Computed values

| formula | space group | case | functional | result |
|---|---|---|---|---|
| Ti3Pt4Bi2Sb2 | I-42m | (110) facet, terminated by TiPt2Sb2 over Pt, from the bulk band edges | HSE06 | IP 4.8 eV |
| chalcopyrite BeSiN2 | - | C replacing N | r2SCAN with HSE06 band edges | number of unpaired spins in charge state +3 0.00; number of unpaired spins in charge state +2 1; number of unpaired spins in charge state +1 0.00; number of unpaired spins in charge state 0 1; number of unpaired spins in charge state -1 0.00 |
| MoSe0.229S1.771 | R3m | random solid solution | r2SCAN+rVV10 | average first-neighbour Mo–S interatomic distance 2.40 angstrom; average first-neighbour Mo–Se interatomic distance 2.52 angstrom |
| YZrSb | I4/mmm | (101) facet, terminated by a half layer of Zr over Y | r2SCAN+rVV10 | tensile surface stress τ averaged over in-plane directions 1.3 N/m |